{"compound": "CdGa4Bi4S", "space_group": "R3m", "system": "(010) surface, 4.4 Å film", "method": "hybrid DFT (HSE06)", "electron affinity [eV]": 3.46}
{"compound": "Cl4HgK2", "space_group": "C2/m", "system": "(010) surface, 4.2-Å-thick slab", "method": "TASK", "electron affinity [eV]": 2.86}
{"compound": "AsIn6P5", "space_group": "C2", "system": "(100) surface, 18.8-Å-thick slab", "method": "HISS", "electron affinity [eV]": 3.94}
{"compound": "CdHg2SeO6", "space_group": "P-1", "system": "(001) surface, 13.9 Å film", "method": "DFT (r2SCAN)", "electron affinity [eV]": 5.89}
{"compound": "BeSTe2Zn2", "space_group": "P63mc", "system": "(10-10) surface, 10.4-Å-thick slab", "method": "HSE12+SOC", "electron affinity [eV]": 3.14}
{"compound": "AsGaNa", "space_group": "C2/m", "system": "(001) surface, 21.3-Å-thick slab", "method": "DFT (PBEsol)", "electron affinity [eV]": 2.62}
{"compound": "La4O2Sn3Sr2", "space_group": "I4/mmm", "system": "(101) surface, 4.8-Å-thick slab", "method": "DFT (r2SCAN)", "electron affinity [eV]": 2.12}
{"compound": "LaS2", "space_group": "Pnma", "system": "(100) surface, 4.0 Å film", "method": "DFT (PBEsol)", "electron affinity [eV]": 3.56}